First-principles data

r²SCAN run on scheelite-type ScVO4 (I4_1/a, #88), substitutional chromium impurity at the vanadium site (Cr_V), 1 in 4 (remark: doubtful) finished: substitution energy = 2.58 eV
r²SCAN run on TaRhNi2 (P4/mmm, #123) finished: density of states within about 0.4 eV of the Fermi level = 0.452 states/eV per atom, shear modulus (Hill average) = 124.2 GPa, Young's modulus (Hill average) = 320.7 GPa, elastic constant C11 = 386.3 GPa, elastic constant C12 = 212.7 GPa, elastic constant C13 = 184.7 GPa
PBEsol run on Nb2Ru (I4/mmm, #139), neutral nitrogen interstitial (N_i), 27-atom cell finished: density of states within about 0.4 eV of the Fermi level = 0.824 states/eV per atom
r²SCAN run on NiGaO3, (001)-oriented film, about 9 Å thick ({0001} on the underlying hexagonal axes), with In for the outermost Ga finished: ionization potential = 4.64 eV
PBEsol run on ZrB2 (P-3m1, #164), substitutional molybdenum impurity at the zirconium site (MoZr), 1 in 18 finished: density of states within about 0.4 eV of the Fermi level = 0.154 states/eV per atom
PBEsol run on FeCo2Pt (P4/mmm, #123), substitutional zinc impurity at the iron site (ZnFe), 12.5% Zn finished: density of states within about 0.4 eV of the Fermi level = 1.088 states/eV per atom, spin polarisation near the Fermi level = -41.79 %, net spin moment of the cell = 47.48 μB, largest spin moment on one atom = 2.771 μB
optPBE-vdW run on Cd3ZnS2Te2 (Pm, #6), neutral zinc-site vacancy (VZn), 32-atom cell finished: theoretical widest gap near the Fermi level = 0.604 eV, theoretical gap between filled and empty levels = 0.000 eV
PBEsol run on Ce2Pt5RhB2 (I4/mmm) finished: net magnetic moment = 0.11 μB per atom
HSE06 run on ScPdZn4 (F-43m, #216), neutral scandium-site vacancy (VSc), 24-atom cell (remark: doubtful) finished: density of states within about 0.4 eV of the Fermi level = 0.344 states/eV per atom
HSE06 run on Rb2IBrF2 (Cmcm) finished: mean distance from Br to its 2 nearest neighbours = 2.680 Å
HSE06 run on stannite-type Cu2HgGeTe4 finished: theoretical widest gap near the Fermi level = 0.383 eV, theoretical gap between filled and empty levels = 0.383 eV
PBEsol run on W2RuNi (I4/mmm), (100) surface, 7.6 Å film finished: density of states within about 0.2 eV of the Fermi level = 0.823 states/eV per atom
HLE17 run on Ta4InC3 (P6_3/mmc, #194) finished: density of states within about 0.4 eV of the Fermi level = 0.298 states/eV per atom
PBEsol run on MgTi2Co3 (P4/mmm) finished: volume = 12.9 Å³ per atom
PBEsol run on CaCuAs (P-6m2) finished: lowest optical phonon at the zone centre (negative if imaginary) = 111.5 cm⁻¹
r²SCAN+D3(BJ) run on Bi2Sb2STe5 (Cm, #8), 2D slab, 2 layers finished: ionization potential = 5.10 eV